Computed values

With DFT-r2SCAN, we obtain for chromium at the tungsten position (Cr$_{W}$) in hexagonal tungsten mononitride (P-6m2, no. 187) (1/18 substitution) a DOS near E$_F$ (about ±0.4 eV) of 0.480 states/eV per atom and a spin polarisation of the electronic states near the Fermi level of 0.58 %. Calculations on silver at the copper position (Ag$_{Cu}$) (next to 6 Pd and 2 Pt) in PtPd$_5$Cu$_6$ (C2/m, no. 12) (1/18 substitution) with DFT-PBEsol yield a DOS near E$_F$ (about ±0.4 eV) of 1.175 states/eV per atom. With DFT-PBEsol, we obtain for P substituting for S (site 3 of 5) in MgPb2Sn2S5 (R3m) (1 in 15) a DOS near E$_F$ (about ±0.4 eV) of 0.223 states/eV per atom. Calculations on a neutral vacancy on the titanium sublattice (V$_{Ti}$) (next to 5 Nb and 5 Ti) in Ti$_3$Nb$_2$ (I4/mmm, no. 139) (periodic cell with 25 atoms) with DFT-r2SCAN yield a DOS near E$_F$ (about ±0.4 eV) of 1.300 states/eV per atom. With r2SCAN-L, we obtain for neutral antisite copper on the antimony sublattice (Cu$_{Sb}$) (site 1 of 3) in Cu$_{11}$Sb$_3$ (Pm, no. 6) (periodic cell with 28 atoms) a DOS near E$_F$ (about ±0.4 eV) of 0.277 states/eV per atom. Calculations on neutral antisite zinc on the copper sublattice (Zn$_{Cu}$) in HfCuZn (P-6m2, no. 187) (periodic cell with 36 atoms) with r2SCAN+SOC yield a DOS near E$_F$ (about ±0.4 eV) of 0.684 states/eV per atom. With DFT-HSE06, we obtain for a neutral vacancy on the palladium sublattice (V$_{Pd}$) (14-fold site) in Sc$_2$Pd$_3$Sn$_2$ (R3m, no. 160) (periodic cell with 28 atoms) a DOS near E$_F$ (about ±0.4 eV) of 0.461 states/eV per atom. Calculations on a neutral Fe-on-Si antisite in LaMnFeSi2 (I-4m2) (25-atom cell) with DFT-HSE06 yield a DOS near E$_F$ (about ±0.4 eV) of 0.357 states/eV per atom, a spin polarisation of the electronic states near the Fermi level of -18.60 %, a net μ$_{spin}$ per cell of 36.06 μ_B and a largest on-site spin moment of 3.967 μ_B. Calculations on antimony at the tellurium position (Sb$_{Te}$) in HfTiSe$_3$Te (P3m1, no. 156) (1/4 substitution) with v2-sregTM yield a DOS near E$_F$ (about ±0.4 eV) of 0.400 states/eV per atom. With BEEF-vdW, we obtain for C substituting for S in 2H-NbS2 (P63/mmc) (1 in 16) a DOS near E$_F$ (about ±0.4 eV) of 0.554 states/eV per atom. With DFT-HSE06, we obtain for Sr$_4$YSe$_5$ (I4/m, no. 87) a DOS near E$_F$ (about ±0.4 eV) of 0.238 states/eV per atom. With HSEsol, we obtain for chlorine at the boron position (Cl$_{B}$) in Ba$_2$Pt$_6$BGe (R-3m, no. 166) (1/4 substitution) a DOS near E$_F$ (about ±0.4 eV) of 0.281 states/eV per atom. Calculations on indium at the silver position (In$_{Ag}$) (8-fold site) in Mg$_5$Ag$_4$Cu (P4/mmm, no. 123) (1/16 substitution) with AM05 yield a DOS near E$_F$ (about ±0.4 eV) of 0.285 states/eV per atom. Calculations on a neutral vacancy on the niobium sublattice (v$_{Nb}$) (site 2 of 3) in TaNb$_3$V$_2$C$_3$ (P3m1, no. 156) (periodic cell with 36 atoms) with DFT-PBEsol yield a DOS near E$_F$ (about ±0.4 eV) of 0.581 states/eV per atom. Calculations on Zr$_4$Zn$_2$ON (Amm2, no. 38) with optB88-vdW yield a DOS near E$_F$ (about ±0.4 eV) of 0.516 states/eV per atom. With HISS, we obtain for Ga substituting for Pt in Sr2PtPd3 (R-3m) (1 in 4) a DOS near E$_F$ (about ±0.4 eV) of 0.320 states/eV per atom. With DFT-r2SCAN, we obtain for Au substituting for Co in CoPd3Si4 (Pm) (1 in 4) a DOS near E$_F$ (about ±0.4 eV) of 0.267 states/eV per atom. With DFT-HSE06, we obtain for a neutral vacancy on the neptunium sublattice (V$_{Np}$) in neptunium trihydride (P-3m1, no. 164) (periodic cell with 48 atoms) a DOS near E$_F$ (about ±0.4 eV) of 0.146 states/eV per atom, a spin polarisation of the electronic states near the Fermi level of -19.86 %, a net μ$_{spin}$ per cell of 2.703 μ_B and a largest on-site spin moment of 2.952 μ_B. Calculations on YNiGa (Pnma) with DFT-HSE06 yield a DOS near E$_F$ (about ±0.4 eV) of 0.505 states/eV per atom. Calculations on Sr$_3$Pd$_7$Ag$_2$ (C2/m, no. 12) with DFT-r2SCAN yield a DOS near E$_F$ (about ±0.4 eV) of 0.368 states/eV per atom. With HISS, we obtain for a neutral Pt-on-Ga antisite (site 2 of 3) in Ca2PtZn3Ga4 (P-4m2) (30-atom cell) a DOS near E$_F$ (about ±0.4 eV) of 0.346 states/eV per atom. Calculations on a neutral vacancy on the phosphorus sublattice (V$_{P}$) in Sc$_7$P$_3$ (P6$_3$mc, no. 186) (periodic cell with 40 atoms) with HSE12s yield a DOS near E$_F$ (about ±0.4 eV) of 0.692 states/eV per atom. Calculations on neutral antisite silver on the hafnium sublattice (Ag$_{Hf}$) in HfPt$_6$Ag (P4/mmm, no. 123) (periodic cell with 32 atoms) with rMS-RPBEl yield a DOS near E$_F$ (about ±0.4 eV) of 0.834 states/eV per atom. Calculations on a neutral vacancy on the platinum sublattice (V$_{Pt}$) in Ca$_3$YPt$_4$ (I4/mmm, no. 139) (periodic cell with 32 atoms) with DFT-r2SCAN (remark: doubtful) yield a DOS near E$_F$ (about ±0.4 eV) of 0.324 states/eV per atom.